Task: estimate the HSE06 result for SnTeO5 (C2/c).
Answer: density 4.867 g/cm3, average nearest-neighbor distance ⟨dNN⟩ 1.845 angstrom, unit-cell parameter a 6.996 angstrom, b 9.416 angstrom, cell length c 7.323 angstrom and β angle of the conventional unit cell 112.6 °

Task: estimate the r²SCAN result for Mg₃Lu₃Ir₂Au intermetallic (P6̄2m).
Answer: density 10.82 g/cm3, average nearest-neighbor distance ⟨dNN⟩ 2.798 angstrom, unit-cell parameter a 7.243 angstrom, cell length c 3.983 angstrom and average distance from Lu to its 11 nearest neighbors 3.114 angstrom

Q: What does r²SCAN give for Ta3Mo3C5N (P2)?
A: The density is 11.59 g/cm3, the average nearest-neighbor distance ⟨dNN⟩ is 2.203 angstrom, the unit-cell parameter a is 4.113 angstrom, the b is 5.116 angstrom, the cell length c is 6.416 angstrom and the β angle of the conventional unit cell is 106.2 °.

Task: estimate the r²SCAN result for AlGaGeMgN₄ (Ima2).
Answer: density 4.549 g/cm3, average nearest-neighbor distance ⟨dNN⟩ 1.872 angstrom, unit-cell parameter a 6.330 angstrom, b 6.396 angstrom, cell length c 9.004 angstrom and average distance from Ga to its 4 nearest neighbors 1.970 angstrom